{"compound": "amorphous phase of InGaZnO4 (3 K/ps quench)", "system": "O atom (neighbours Ga at 1.82 Å (which has 4 O), Zn at 1.90 Å (4 O), Zn at 1.94 Å (4 O)), defect-free quenched configuration #7, spectral broadening 1 eV, measured ZnO peak used as the energy calibration standard", "method": "r2SCAN with a full core hole", "remark": "such values missed their lab check; a learned potential made the glass", "O K-edge absorption onset at a cross section of 0.25 Mb [eV]": 532.48, "O K-edge XAS centroid (528–548 eV) [eV]": 538.87, "1st peak energy in O K-XANES (of 2 peaks) [eV]": 534.2, "E_peak (O K-edge XAS, 2nd of 2 peaks) [eV]": 542.5}
{"compound": "a-In-Zn-O (cation ratio In:Zn = 2:1)", "system": "O atom (neighbours Zn at 2.09 Å (which has 5 O), In at 2.13 Å (5 O), In at 2.18 Å (6 O), In at 2.19 Å (6 O)), no defects, quench no. 3, restructured to lower energy, spectral broadening 1 eV, energy calibration based on the experimental peak position of ZnO", "method": "r2SCAN with a full core hole", "remark": "such values missed their lab check; a learned potential made the glass", "O K-edge absorption onset at a cross section of 0.25 Mb [eV]": 531.63, "O K-edge XAS centroid (528–548 eV) [eV]": 538.33, "1st peak energy in O K-XANES (of 3 peaks) [eV]": 533.6, "E_peak (O K-edge XAS, 2nd of 3 peaks) [eV]": 535.8, "O K-edge photoabsorption peak location (no. 3 of 3) [eV]": 537.9}
{"compound": "amorphous Ga-Zn oxide (Ga:Zn = 2:1)", "system": "O atom (of a hydroxyl; neighbours Ga at 1.93 Å (which has 5 O), Zn at 2.18 Å (5 O), Zn at 2.24 Å (5 O); H at 0.971 Å; 0.97 Å from the defect) at interstitial H (charge +1; as a hydroxyl; nearest metals Ga at 2.3 Å, Zn at 2.6 Å, Zn at 2.6 Å, Ga at 3.0 Å and Zn at 3.3 Å), 1 eV broadening, energy scale calibrated to ZnO's measured peak", "method": "r2SCAN with half a core hole", "remark": "such values missed their lab check; a learned potential made the glass", "O K-edge absorption onset at a cross section of 0.25 Mb [eV]": 534.18, "O K-edge XAS centroid (528–548 eV) [eV]": 540.13, "1st peak energy in O K-XANES (of 3 peaks) [eV]": 536.6, "E_peak (O K-edge XAS, 2nd of 3 peaks) [eV]": 539.7, "O K-edge photoabsorption peak location (no. 3 of 3) [eV]": 543.4}
{"compound": "amorphous In-Ga oxide (In:Ga = 1:5)", "system": "O atom (neighbours Ga at 1.85 Å (which has 4 O), Ga at 1.92 Å (5 O), Ga at 1.94 Å (4 O)), defect-free, quenched sample 2, 1 eV broadening, energy scale calibrated to ZnO's measured peak", "method": "r2SCAN with half a core hole", "remark": "such values missed their lab check; a learned potential made the glass", "O K-edge absorption onset at a cross section of 0.25 Mb [eV]": 533.20, "O K-edge XAS centroid (528–548 eV) [eV]": 539.58, "1st peak energy in O K-XANES (of 2 peaks) [eV]": 534.8, "E_peak (O K-edge XAS, 2nd of 2 peaks) [eV]": 545.2}
{"compound": "a-In-Ga-O (cation ratio In:Ga = 2:1)", "system": "O atom (neighbours Ga at 1.89 Å (which has 4 O), Ga at 1.89 Å (4 O), In at 2.27 Å (5 O), In at 2.47 Å (6 O)), defect-free quenched configuration #1, spectral broadening 1 eV, measured ZnO peak used as the energy calibration standard", "method": "LAK with a full core hole on r2SCAN geometries", "remark": "such values missed their lab check; a learned potential made the glass", "O K-edge absorption onset at a cross section of 0.25 Mb [eV]": 532.75, "O K-edge XAS centroid (528–548 eV) [eV]": 538.12, "1st peak energy in O K-XANES (of 4 peaks) [eV]": 534.5, "E_peak (O K-edge XAS, 2nd of 4 peaks) [eV]": 536.7, "O K-edge photoabsorption peak location (no. 3 of 4) [eV]": 539.2, "4th peak energy in O K-XANES (of 4 peaks) [eV]": 544.5}
{"compound": "amorphous multicomponent oxide with In, Ga and Zn cations in a mole ratio of 3:1:1", "system": "O atom (neighbours In at 2.14 Å (which has 5 O), In at 2.32 Å (6 O), In at 2.34 Å (6 O), In at 2.41 Å (6 O)), defect-free quenched configuration #6, spectral broadening 1 eV, measured ZnO peak used as the energy calibration standard", "method": "LAK with a full core hole on r2SCAN geometries", "remark": "such values missed their lab check; a learned potential made the glass", "O K-edge absorption onset at a cross section of 0.25 Mb [eV]": 530.78, "O K-edge XAS centroid (528–548 eV) [eV]": 537.83, "1st peak energy in O K-XANES (of 2 peaks) [eV]": 533.5, "E_peak (O K-edge XAS, 2nd of 2 peaks) [eV]": 538.6}
{"compound": "amorphous In-Ga-Zn oxide (In:Ga:Zn = 2:3:1)", "system": "O atom (neighbours Ga at 1.84 Å (which has 5 O), Ga at 1.86 Å (5 O), Zn at 1.94 Å (5 O)), defect-free, quenched sample 1, 1 eV broadening, energy scale calibrated to ZnO's measured peak", "method": "LAK with a full core hole on r2SCAN geometries", "remark": "such values missed their lab check; a learned potential made the glass", "O K-edge absorption onset at a cross section of 0.25 Mb [eV]": 532.43, "O K-edge XAS centroid (528–548 eV) [eV]": 538.96, "1st peak energy in O K-XANES (of 4 peaks) [eV]": 534.7, "E_peak (O K-edge XAS, 2nd of 4 peaks) [eV]": 536.7, "O K-edge photoabsorption peak location (no. 3 of 4) [eV]": 540.8, "4th peak energy in O K-XANES (of 4 peaks) [eV]": 543.8}
{"compound": "a-Ga-Zn-O (cation ratio Ga:Zn = 1:5)", "system": "O atom (neighbours Ga at 1.90 Å (which has 4 O), Zn at 2.00 Å (4 O), Zn at 2.03 Å (4 O), Zn at 2.12 Å (4 O)), defect-free quenched configuration #5, spectral broadening 1 eV, measured ZnO peak used as the energy calibration standard", "method": "r2SCAN with half a core hole", "remark": "such values missed their lab check; a learned potential made the glass", "O K-edge absorption onset at a cross section of 0.25 Mb [eV]": 532.50, "O K-edge XAS centroid (528–548 eV) [eV]": 538.88, "1st peak energy in O K-XANES (of 2 peaks) [eV]": 535.0, "E_peak (O K-edge XAS, 2nd of 2 peaks) [eV]": 544.3}
{"compound": "amorphous multicomponent oxide with In, Ga and Zn cations in a mole ratio of 1:3:6", "system": "O atom (of a hydroxyl; neighbours Zn at 2.02 Å (which has 4 O), Zn at 2.08 Å (4 O), In at 2.46 Å (5 O); H at 0.989 Å; 0.99 Å from the defect) at interstitial H (charge +1; as a hydroxyl; nearest metals Zn at 2.2 Å, Zn at 2.4 Å, Ga at 2.4 Å, In at 2.7 Å and Zn at 2.8 Å), 1 eV smearing, energy calibration from the experimental ZnO peak position", "method": "r2SCAN with half a core hole", "remark": "such values missed their lab check; a learned potential made the glass", "O K-edge absorption onset at a cross section of 0.25 Mb [eV]": 533.05, "O K-edge XAS centroid (528–548 eV) [eV]": 539.83, "1st peak energy in O K-XANES (of 2 peaks) [eV]": 540.2, "E_peak (O K-edge XAS, 2nd of 2 peaks) [eV]": 546.7}
{"compound": "amorphous multicomponent oxide with In, Ga and Zn cations in a mole ratio of 1:4:1", "system": "O atom (neighbours Ga at 1.85 Å (which has 4 O), Ga at 1.86 Å (4 O), Ga at 1.97 Å (5 O)), defect-free quenched configuration #2, spectral broadening 1 eV, measured ZnO peak used as the energy calibration standard", "method": "LAK with a full core hole on r2SCAN geometries", "remark": "such values missed their lab check; a learned potential made the glass", "O K-edge absorption onset at a cross section of 0.25 Mb [eV]": 532.18, "O K-edge XAS centroid (528–548 eV) [eV]": 538.96, "1st peak energy in O K-XANES (of 3 peaks) [eV]": 534.9, "E_peak (O K-edge XAS, 2nd of 3 peaks) [eV]": 539.0, "O K-edge photoabsorption peak location (no. 3 of 3) [eV]": 541.3}
{"compound": "a-Ga-Zn-O (cation ratio Ga:Zn = 1:2)", "system": "O atom (neighbours Ga at 1.81 Å (which has 4 O), Zn at 1.93 Å (4 O), Zn at 2.02 Å (5 O), Zn at 2.10 Å (5 O)), defect-free quenched configuration #3, spectral broadening 1 eV, measured ZnO peak used as the energy calibration standard", "method": "LAK with a full core hole on r2SCAN geometries", "remark": "such values missed their lab check; a learned potential made the glass", "O K-edge absorption onset at a cross section of 0.25 Mb [eV]": 532.08, "O K-edge XAS centroid (528–548 eV) [eV]": 538.96, "1st peak energy in O K-XANES (of 4 peaks) [eV]": 534.7, "E_peak (O K-edge XAS, 2nd of 4 peaks) [eV]": 537.0, "O K-edge photoabsorption peak location (no. 3 of 4) [eV]": 540.6, "4th peak energy in O K-XANES (of 4 peaks) [eV]": 542.3}
{"compound": "a-In-Ga-O (cation ratio In:Ga = 1:2)", "system": "O atom (neighbours Ga at 1.83 Å (which has 4 O), Ga at 1.87 Å (5 O), In at 2.16 Å (6 O)), defect-free quenched configuration #5, spectral broadening 1 eV, measured ZnO peak used as the energy calibration standard", "method": "LAK with a full core hole on r2SCAN geometries", "remark": "such values missed their lab check; a learned potential made the glass", "O K-edge absorption onset at a cross section of 0.25 Mb [eV]": 532.75, "O K-edge XAS centroid (528–548 eV) [eV]": 538.54, "1st peak energy in O K-XANES (of 2 peaks) [eV]": 534.4, "E_peak (O K-edge XAS, 2nd of 2 peaks) [eV]": 539.7}
{"compound": "a-In-Zn-O (cation ratio In:Zn = 1:5)", "system": "O atom (neighbours Zn at 1.91 Å (which has 4 O), Zn at 1.92 Å (4 O), Zn at 2.10 Å (5 O), In at 2.18 Å (6 O)), defect-free quenched configuration #4, spectral broadening 1 eV, measured ZnO peak used as the energy calibration standard", "method": "r2SCAN with half a core hole", "remark": "such values missed their lab check; a learned potential made the glass", "O K-edge absorption onset at a cross section of 0.25 Mb [eV]": 531.91, "O K-edge XAS centroid (528–548 eV) [eV]": 538.74, "1st peak energy in O K-XANES (of 3 peaks) [eV]": 535.7, "E_peak (O K-edge XAS, 2nd of 3 peaks) [eV]": 539.6, "O K-edge photoabsorption peak location (no. 3 of 3) [eV]": 542.1}
{"compound": "a-In-Ga-O (cation ratio In:Ga = 1:1)", "system": "O atom (neighbours Ga at 1.94 Å (which has 4 O), Ga at 1.95 Å (4 O), Ga at 2.17 Å (5 O), In at 2.25 Å (5 O)), defect-free quenched configuration #8, spectral broadening 1 eV, measured ZnO peak used as the energy calibration standard", "method": "r2SCAN with half a core hole", "remark": "such values missed their lab check; a learned potential made the glass", "O K-edge absorption onset at a cross section of 0.25 Mb [eV]": 532.92, "O K-edge XAS centroid (528–548 eV) [eV]": 538.62, "1st peak energy in O K-XANES (of 2 peaks) [eV]": 535.4, "E_peak (O K-edge XAS, 2nd of 2 peaks) [eV]": 538.2}
{"compound": "a-Ga-Zn-O (cation ratio Ga:Zn = 5:1)", "system": "O atom (neighbours Ga at 1.82 Å (which has 4 O), Zn at 1.99 Å (5 O), Zn at 2.04 Å (6 O), Ga at 2.29 Å (5 O)), defect-free quenched configuration #3, spectral broadening 1 eV, measured ZnO peak used as the energy calibration standard", "method": "r2SCAN with a full core hole", "remark": "such values missed their lab check; a learned potential made the glass", "O K-edge absorption onset at a cross section of 0.25 Mb [eV]": 532.12, "O K-edge XAS centroid (528–548 eV) [eV]": 538.83, "1st peak energy in O K-XANES (of 2 peaks) [eV]": 534.7, "E_peak (O K-edge XAS, 2nd of 2 peaks) [eV]": 541.1}
{"compound": "amorphous multicomponent oxide with In, Ga and Zn cations in a mole ratio of 2:1:2", "system": "O atom (neighbours Ga at 1.86 Å (which has 5 O), In at 2.13 Å (5 O), In at 2.17 Å (6 O)), defect-free quenched configuration #5, spectral broadening 1 eV, measured ZnO peak used as the energy calibration standard", "method": "r2SCAN with a full core hole", "remark": "such values missed their lab check; a learned potential made the glass", "O K-edge absorption onset at a cross section of 0.25 Mb [eV]": 531.40, "O K-edge XAS centroid (528–548 eV) [eV]": 538.40, "1st peak energy in O K-XANES (of 2 peaks) [eV]": 533.0, "E_peak (O K-edge XAS, 2nd of 2 peaks) [eV]": 538.4}
{"compound": "amorphous multicomponent oxide with In, Ga and Zn cations in a mole ratio of 2:1:3", "system": "O atom (neighbours Zn at 1.96 Å (which has 4 O), Zn at 1.98 Å (4 O), In at 2.08 Å (5 O), In at 2.51 Å (6 O)), defect-free quenched configuration #2, spectral broadening 1 eV, measured ZnO peak used as the energy calibration standard", "method": "LAK with a full core hole on r2SCAN geometries", "remark": "such values missed their lab check; a learned potential made the glass", "O K-edge absorption onset at a cross section of 0.25 Mb [eV]": 531.42, "O K-edge XAS centroid (528–548 eV) [eV]": 538.28, "1st peak energy in O K-XANES (of 3 peaks) [eV]": 533.3, "E_peak (O K-edge XAS, 2nd of 3 peaks) [eV]": 538.5, "O K-edge photoabsorption peak location (no. 3 of 3) [eV]": 546.5}
{"compound": "a-In-Zn-O (cation ratio In:Zn = 1:2)", "system": "O atom (neighbours Zn at 1.93 Å (which has 4 O), Zn at 1.96 Å (4 O), In at 2.17 Å (6 O), In at 2.35 Å (6 O)), defect-free quenched configuration #3, spectral broadening 1 eV, measured ZnO peak used as the energy calibration standard", "method": "LAK with a full core hole on r2SCAN geometries", "remark": "such values missed their lab check; a learned potential made the glass", "O K-edge absorption onset at a cross section of 0.25 Mb [eV]": 531.44, "O K-edge XAS centroid (528–548 eV) [eV]": 538.54, "1st peak energy in O K-XANES (of 4 peaks) [eV]": 533.5, "E_peak (O K-edge XAS, 2nd of 4 peaks) [eV]": 536.6, "O K-edge photoabsorption peak location (no. 3 of 4) [eV]": 538.4, "4th peak energy in O K-XANES (of 4 peaks) [eV]": 543.5}
{"compound": "amorphous multicomponent oxide with In, Ga and Zn cations in a mole ratio of 3:1:2", "system": "O atom (neighbours Ga at 1.99 Å (which has 5 O), Ga at 2.02 Å (5 O), Zn at 2.12 Å (4 O), In at 2.25 Å (6 O)), defect-free quenched configuration #7, spectral broadening 1 eV, measured ZnO peak used as the energy calibration standard", "method": "LAK with a full core hole on r2SCAN geometries", "remark": "such values missed their lab check; a learned potential made the glass", "O K-edge absorption onset at a cross section of 0.25 Mb [eV]": 531.95, "O K-edge XAS centroid (528–548 eV) [eV]": 538.67, "1st peak energy in O K-XANES (of 3 peaks) [eV]": 534.7, "E_peak (O K-edge XAS, 2nd of 3 peaks) [eV]": 540.5, "O K-edge photoabsorption peak location (no. 3 of 3) [eV]": 546.2}
{"compound": "a-In-Zn-O (cation ratio In:Zn = 1:3)", "system": "O atom (neighbours Zn at 1.95 Å (which has 4 O), Zn at 1.96 Å (4 O), In at 2.10 Å (5 O), Zn at 2.14 Å (4 O)), defect-free quenched configuration #6, spectral broadening 1 eV, measured ZnO peak used as the energy calibration standard", "method": "r2SCAN with half a core hole", "remark": "such values missed their lab check; a learned potential made the glass", "O K-edge absorption onset at a cross section of 0.25 Mb [eV]": 531.53, "O K-edge XAS centroid (528–548 eV) [eV]": 538.68, "1st peak energy in O K-XANES (of 2 peaks) [eV]": 536.7, "E_peak (O K-edge XAS, 2nd of 2 peaks) [eV]": 539.4}
{"compound": "amorphous Ga-Zn oxide (Ga:Zn = 1:1)", "system": "O atom (neighbours Ga at 1.91 Å (which has 5 O), Zn at 2.01 Å (5 O), Zn at 2.06 Å (4 O), Zn at 2.07 Å (4 O); 2.72 Å from the defect) at an O vacancy (charge 0; the missing O was bonded to 2 Ga and 1 Zn; nearest metals Ga at 1.5 Å, Ga at 1.6 Å, Zn at 2.3 Å, Zn at 3.3 Å and Ga at 3.6 Å), 1 eV broadening, energy scale calibrated to ZnO's measured peak", "method": "r2SCAN with half a core hole", "remark": "such values missed their lab check; a learned potential made the glass", "O K-edge absorption onset at a cross section of 0.25 Mb [eV]": 531.64, "O K-edge XAS centroid (528–548 eV) [eV]": 539.12, "1st peak energy in O K-XANES (of 3 peaks) [eV]": 534.8, "E_peak (O K-edge XAS, 2nd of 3 peaks) [eV]": 537.9, "O K-edge photoabsorption peak location (no. 3 of 3) [eV]": 540.6}